When Co7 Fe1 Sn1 Ta3 [R3m, No. 160] is calculated with PET-OMat-S (machine-learned potential), the bulk elastic modulus is 187 GPa.

We ran DFT (r2SCAN) on Lu_Ba in Ba1 Cu3 O4 [Cmmm, No. 65] (1 out of 4) and found that its unit-cell edge length a is 5.464 Å, its b is 10.95 Å, its c lattice constant is 3.710 Å, its ⟨d⟩ from the doped site to its 8 NNs is 2.433 Å and its lattice volume change on a per-atom basis is -7.125 %.

We ran HSE12 on a film, in (110) orientation, of Cr1 Cs2 F6 (around 13 angstroms thick, outermost fluorine swapped out for chlorine) and found that its magnetic moment is 0.22 μ_B/atom.

When Pb2 Se1 Sn1 Te2(11-20) [P3m1, No. 156] (t_film = 8.9 Å) is calculated with DFT-PBEsol, the ionization potential (IP) is 4.64 eV.

When AgMnSnSe4 [Imma] is calculated with hybrid DFT (HSE06), the near-Fermi-level density of states (DOS, window half-width ≈ 0.4 eV) is 0.205 states/eV per atom, the spin polarisation in the vicinity of the Fermi level is 47.83 % and the max. atomic spin moment m_s is 3.943 μB.

When Mg1 Pt8(110) [I4/mmm, No. 139] (t_film = 5.9 Å) is calculated with hybrid DFT (HSE06) (remark: doubtful: it includes the strain energy of another functional's geometry), the E_surf is 1.98 J/m^2.

We ran HSE06+D3 on Te_Si in orthorhombic SiS2 (1 out of 16) and found that its unit-cell edge length a is 5.697 Å, its b is 10.11 Å, its c lattice constant is 5.583 Å, its ⟨d⟩ from the doped site to its 4 NNs is 2.477 Å and its lattice volume change on a per-atom basis is 3.050 %.

When ordered Mg0.5Cd0.25Zn0.25Te [R3m, No. 160] is calculated with DFT-PBEsol, the minimum optical phonon frequency ω_min at the Γ point (imaginary modes negative) is 26.04 cm⁻¹.